Simulation summary

r2SCAN+rVV10 run on P-6m2 NbN(10-10) on P212121 As2O5(100) (remark: this method failed a lab check: work of separation) finished: ideal work of separation = 1.56 J m⁻²
r2SCAN+rVV10 run on Pm-3m PrCd(100) on Pnma NiGe(001) finished: ideal work of separation = 3.06 J m⁻², closest atomic contact across the interface = 2.83 Å, contact potential difference (CPD) = -1.75 eV
r2SCAN+rVV10 with HSE06 band edges run on film of P3121 Se(10-10) on P4/nmm NdOBr(001) (remark: 4f levels left out) finished: valence-band edge of Se above that of NdOBr = 2.54 eV, conduction-band edge of Se above that of NdOBr = -1.38 eV
r2SCAN+rVV10 with HSE06 band edges run on P63/mmc Ti(0001)/P-3m1 BaMg2Bi2(0001) interface (remark: this method failed a lab check: a barrier's change between two metals on one substrate) finished: electron injection barrier = 0.16 eV
r2SCAN+rVV10 run on P-4m2 AlInAs2(100) [zincblende (110)] covered by F-43m ZnSe(110) finished: work of separation W_sep = 1.43 J m⁻², minimum atom–atom separation across the interface = 2.41 Å, potential energy step across the interfacial dipole layer = -0.17 eV
r2SCAN+rVV10 with HSE06 band edges run on film of Fm-3m CoO(100) on I41/amd HfSiO4(110) finished: valence-band edge of CoO above that of HfSiO4 = 3.18 eV, conduction-band edge of CoO above that of HfSiO4 = -0.50 eV
r2SCAN+rVV10 run on Pm-3n V3Si(100) on Pa-3 RuTe2(100) (remark: this method failed a lab check: work of separation) finished: ideal work of separation = 2.79 J m⁻²
r2SCAN+rVV10 with HSE06 band edges run on film of I4/mcm Ba3SiO5(110) on Pnnm RuP2(010) finished: valence-band edge of Ba3SiO5 above that of RuP2 = -1.95 eV, conduction-band edge of Ba3SiO5 above that of RuP2 = 1.95 eV